Simulation summary

Formula, Space group, System, Method, Remark, Result
(001)-oriented Ba3Sc2O6 surface, "I4/mmm, #139", "O-terminated, with Ba beneath, from the bulk band edges", r2SCAN meta-GGA, -, electron affinity 1.59 eV
(101)-oriented Rh2O3(II)-type iron(III) oxide surface, -, "O-terminated, with Fe beneath", r²SCAN+U, -, moment within spheres of topmost atoms (Fe) 3.59 μB
rhombohedral lithium tantalate, "R3c, #161", "migration of the Pd interstitial, neutral", r2SCAN meta-GGA, "In r2SCAN a form with the displaced host atom further from the guest, or the host further rearranged, lies up to 0.4 eV below the lowest compact form", migration barrier (within the (0 0 1) plane) 0.49 eV; upper bound on the migration barrier (in all three dimensions) 0.67 eV
cubic hafnium(IV) nitride, "I-43d, #220", native N interstitial, r²SCAN with HSE06 band edges, -, unpaired electrons (charge +1) 0.00; unpaired electrons (charge 0) 1; unpaired electrons (charge -1) 0.00
Pb4ZrTi3O12, I4mm, "(110) surface, ending in half a plane of O over Pb, from the bulk band edges", HSE06 hybrid DFT, -, electron affinity 2.49 eV
hexagonal lanthana, "P-3m1, #164", "migration of the Zr interstitial, +4 charge state", r2SCAN meta-GGA, -, migration barrier (within the (0 0 1) plane) 1.30 eV; upper bound on the migration barrier (in all three dimensions) 2.55 eV
BaCe2ZnS5, I4/mcm, "(101) surface, ending in half a plane of S over S and Ce", r2SCAN meta-GGA, -, moment within spheres of topmost atoms (Ce) 0.99 μB
Ti3GeO8, "C222, #21", H interstitial, r²SCAN with HSE06 band edges, further charges may be stable, unpaired electrons (charge +1) 0.00; unpaired electrons (charge 0) 1
(102)-oriented α-tin monoxide surface, -, "SnO-terminated, with SnO beneath", r²SCAN+rVV10, -, tensile surface stress averaged over directions 0.2 N/m
θ-Al2O3, C2/m, F on O's site next to N on O's site, r2SCAN meta-GGA, -, transition level above valence band (+2/+1) -0.28 eV; transition level above valence band (+1/0) 1.09 eV; transition level above valence band (0/-2) 5.68 eV
(110)-oriented Rb3TiF7 surface, "P4/mbm, #127", "terminated by a half layer of Rb2F2, with Rb beneath, from the bulk band edges", r2SCAN meta-GGA, -, ionization potential 6.13 eV
kesterite Ag2ZnSnTe4, -, "Te vacancy defect, at the allowed chemical potentials that minimize its formation energy", r²SCAN+rVV10 with HSE06 band edges, further charges may be stable, formation energy with Fermi level in mid gap 1.65 eV
(100)-oriented CsCuUSe3 surface, "Cmcm, #63", "CsCuUSe3-terminated, with CsCuUSe3 beneath", r²SCAN+rVV10, -, filled surface states above valence top 0.18 eV; empty surface states below conduction bottom 0.11 eV; tensile surface stress averaged over directions 0.1 N/m
rhombohedral BTO, -, "substitutional Dy impurity at the Ba site, at the allowed chemical potentials that minimize its formation energy", r²SCAN with HSE06 band edges, further charges may be stable, formation energy with Fermi level in mid gap -0.93 eV
ternary skutterudite Rh2Ge3Se3, R-3, "(11-20) surface, ending in Se over Ge2Se2, from the bulk band edges", HSE06 hybrid DFT, -, electron affinity 3.92 eV
(100)-oriented Sr3GeO surface, "Pnma, #62", "terminated by 2 Sr, with Ge beneath, from the bulk band edges", HSE06 hybrid DFT, -, electron affinity 1.02 eV
Sr7Hf(BO3)6, "R-3, #148", substitutional Be impurity at the B site, HSE06 hybrid DFT, -, transition level above valence band (+1/0) 0.92 eV; transition level below conduction band (+1/0) 5.21 eV; transition level above valence band (0/-1) 1.38 eV; transition level below conduction band (0/-1) 4.74 eV
(101)-oriented o-MgB12C2 surface, -, "MgC2-terminated, with 4 B beneath, from the bulk band edges", HSE06 hybrid DFT, -, ionization potential 4.32 eV
La3InS6, P21212, -, r2SCAN meta-GGA, -, calculated least direct gap 1.40 eV
La3RhIn5, "P-62m, #189", "neutral Rh vacancy defect, Rh-rich", r2SCAN meta-GGA, -, formation energy 1.93 eV
(0001)-oriented Ba2SrTeO6 surface, "R-3, #148", "terminated by a half layer of Sr, with Ba beneath, from the bulk band edges", r2SCAN meta-GGA, -, electron affinity -0.87 eV
cadmium telluromolybdate, "P-421m, #113", "substitutional N impurity at the O site, 4e site (0.28, 0.78, 0.79)", HSE06 hybrid DFT, further charges may be stable, transition level above valence band (+3/-1) 1.51 eV; transition level below conduction band (+3/-1) 2.82 eV
SnTe3O8, "Ia-3, #206", excess electron self-trapped as a small polaron, r2SCAN meta-GGA, -, trapping energy 0.46 eV; level below conduction band 1.95 eV; distortion energy 1.49 eV; hopping barrier 0.46 eV
(010)-oriented PZT 75/25 surface, "Pm, #6", "terminated by a half layer of O, with PbTiO beneath, from the bulk band edges", HSE06 hybrid DFT, -, electron affinity 2.97 eV